wurtzite AlN (space group P63mc), +2% biaxial strain in the (0001) plane | PBEsol | hole conductivity effective mass (directional harmonic mean) 0.632 m_0 | modulus of rigidity (Hill average) 115.7 GPa | aggregate Young's modulus Y (VRH) 285.5 GPa | C11 345.4 GPa | C12 109.6 GPa; vs expt.: unstrained AlN (P63mc): shear modulus 130 GPa, Young's modulus 320 GPa (ceramic, 170 W/m/K grade substrate), C11 410 GPa; unstrained AlN (wurtzite, P63mc): C12 140 GPa (300 K)
anatase (TiO₂), pressure: 7.5 GPa | LDA | hole conductivity effective mass (directional harmonic mean) 1.318 m_0; vs expt.: TiO2 (anatase, I41/amd) at ambient pressure: hole mass 0.8 m_e (298 K)
antiperovskite Ca₃NSb, cell parameters taken from Ca₃NBi | r2SCAN+rVV10 | hole conductivity effective mass (directional harmonic mean) 0.207 m_0
HfGeO4 (space group Cmmm) | PBEsol | hole conductivity effective mass (directional harmonic mean) 1.645 m_0 | modulus of rigidity (Hill average) 115.8 GPa | aggregate Young's modulus Y (VRH) 297.1 GPa | Poisson's ratio (Voigt–Reuss–Hill average) 0.283 | polycrystalline longitudinal sound velocity 6.922 km s⁻¹ | transverse acoustic velocity v_T in polycrystalline form 3.808 km s⁻¹
tetragonal TiSiO₄ (space group I4̄m2, #119) | WC (remark: doubtful) | hole conductivity effective mass (directional harmonic mean) 4.073 m_0
tetragonal GePbC₂ (space group P4̄m2, #115) | PBEsol | hole conductivity effective mass (directional harmonic mean) 0.120 m_0 | modulus of rigidity (Hill average) 93.02 GPa | aggregate Young's modulus Y (VRH) 227.1 GPa | C11 283.7 GPa | C12 31.31 GPa
cubic BAs (space group F4̄3m, #216), +1.6% biaxial (111) strain at constant perpendicular cell length | GFN1-xTB (tight binding) | hole conductivity effective mass (directional harmonic mean) 0.203 m_0 | strain energy per atom 8.270 meV per atom | half-trace of the in-plane stress tensor (compression negative) 6.089 GPa
rhombohedral ordered In₀.₂₅Al₀.₇₅P (space group R3m, #160) | PBEsol | hole conductivity effective mass (directional harmonic mean) 0.335 m_0 | modulus of rigidity (Hill average) 41.54 GPa | aggregate Young's modulus Y (VRH) 106.4 GPa | C11 144.2 GPa | C12 53.32 GPa
rhombohedral ordered GeS₀.₅Te₀.₅ (space group R3m, #160), (0001)-plane biaxial strain: +1% | GLLB-SC | hole conductivity effective mass (directional harmonic mean) 0.154 m_0
tetragonal ordered Ga₀.₂₅Al₀.₇₅As (space group I4̄2m, #121) | PBEsol | hole conductivity effective mass (directional harmonic mean) 0.196 m_0
trigonal GaAl₂P₂As (space group P3m1, #156) | PBEsol+D3(BJ) | hole conductivity effective mass (directional harmonic mean) 0.275 m_0
trigonal BeCdSSe (space group P3m1, #156) | PBEsol+D3(BJ) | hole conductivity effective mass (directional harmonic mean) 0.354 m_0 | modulus of rigidity (Hill average) 26.56 GPa | aggregate Young's modulus Y (VRH) 70.49 GPa | C11 90.79 GPa | C12 46.30 GPa